DFT results

When K$_2$Sr$_2$Si$_2$O$_7$ in P$\bar{3}$1m is calculated with DFT (r2SCAN), the calculated band gap E$_g$ is 5.10 eV. We ran DD-RSH-CAM with spin-orbit coupling on Ca2In2S5 in P-3m1 and found that its calculated band gap E$_g$ is 2.24 eV. We ran r2SCAN+U on La4MgMo2O12 in C2/m and found that its calculated band gap E$_g$ is 2.21 eV. When 1T-germanium ditelluride in P$\bar{3}$m1 is calculated with hybrid DFT (HSE06), the calculated band gap E$_g$ is 0.00 eV. Experiment gives GeTe2 (cubic) an optical gap of 0.7 eV (film, annealed at 200 °C, crystallised, some Te-Te bonds, Tauc plot). We ran DFT (r2SCAN) on Ra$_3$Ir$_2$O$_9$ in R$\bar{3}$c and found that its calculated band gap E$_g$ is 1.16 eV. We ran G0W0 with spin-orbit coupling on LaPS in Pnma and found that its calculated band gap E$_g$ is 0.90 eV. When TbGa$_3$ in P6$_3$/mmc is calculated with DFT (r2SCAN) (remark: 4f levels left out), the calculated band gap E$_g$ is 0.00 eV. When NiNbO$_4$ in I4$_1$md is calculated with DFT (r2SCAN), the calculated band gap E$_g$ is 0.89 eV.